La2CoAg(110) surface [P21/m, No. 11], d_slab = 10.3 Å; mBEEF (remark: doubtful: it includes the strain energy of another functional's geometry); specific surface energy: 0.67 J/m^2